First-principles data

Task: estimate the r²SCAN+rVV10 result for ScInTe3 (Cmc2_1) (orbitals: In Sc Te).
Answer: Te p-projected share of the highest occupied states of the isolated monolayer 97 %, monolayer CBM In(s) fraction 24 %, In p contribution to the monolayer conduction band minimum 5 %, monolayer CBM Sc(s) fraction 0.00 %, Sc-d weight at the CBM (freestanding layer) 49 % and monolayer CBM Te(s) fraction 4 %